DFT results

When RuPt2Ni2Si4 in P3m1 is calculated with PBE, the electronic DOS in a window of about ±0.2 eV centered on the Fermi energy is 0.426 states/eV per atom.
We ran PBE on a free-standing 2D crystal of Sn4S5Se3 (remark: doubtful) and found that its E_vac − E_CBM is 5.0 eV.
We ran PET-MAD-S 1.6 (machine-learned potential) on a sheet of In2SeS (remark: without LO-TO splitting) and found that its highest optical phonon frequency at Γ is 281 1/cm.
We ran PET-OMat-S (machine-learned potential) on Fe2MnPd3Ni2 in Amm2 (remark: not the ground state) and found that its volume is 13 A^3/atom.
We ran r²SCAN+rVV10 on MoTaSe4 in P-6m2 and found that its computed E_gap is 0.0 eV.
When RuNiGeSi in Pm (-2% biaxial strain in the (001) plane) is calculated with PBE (remark: doubtful), the electronic DOS in a window of about ±0.2 eV centered on the Fermi energy is 0.303 states/eV per atom.
We ran LDA on HfSi3O8 in P2 (+0.75% biaxial strain in the (001) plane) (remark: doubtful) and found that its directionally averaged hole effective mass (harmonic mean) is 2.140 m_e.
When Al4P2AsSb in Pmm2 (-1% biaxial strain in the (010) plane) is calculated with PBEsol, the energy relative to the unstrained structure is 2.241 meV/atom and the ⟨σ∥⟩ (tension positive) is -1.506 GPa.
We ran PET-OMat-S (machine-learned potential) on Ti4ZnGaC2 in P-6m2 and found that its GH is 81.43 GPa, its VRH Young's modulus is 199.7 GPa, its elastic constant C11 is 264.2 GPa, its elastic constant C12 is 72.01 GPa, its elastic constant C13 is 54.53 GPa and its elastic constant C33 is 212.3 GPa.
We ran PBEsol on CdHgS2 in Cm (+1% uniaxial strain along [100], other dimensions held) and found that its computed minimum vertical band gap is 0.204 eV.
When KLaZr2O6 in I-42m is calculated with MACE-MPA-0 (machine-learned potential) (remark: without LO-TO splitting), the highest optical phonon frequency at Γ is 725 1/cm.
When YLuSi2O7 in C2 is calculated with MS2 (remark: doubtful: it includes the strain energy of another functional's geometry), the ΔHf is -3.4 eV/atom.
We ran PBE on BaSrTi2O6 in Fm-3m and found that its volume is 13 A^3/atom.
When tetragonal ZrOS in P4/nmm (+1.5% biaxial strain in the (001) plane, other dimensions held) is calculated with PBE (remark: without LO-TO splitting), the highest optical phonon frequency at Γ is 524 1/cm.
When a free-standing 2D crystal of PbSc2Te4 is calculated with r2SCAN, the E_vac − E_CBM is 4.6 eV.
We ran PBEsol on a free-standing 2D crystal of InGaSeTe (remark: doubtful) and found that its E_vac − E_CBM is 4.5 eV.